Simulation summary

When CdSc2SiO6 in R3 is calculated with r²SCAN, the formation energy is -2.97 eV per atom.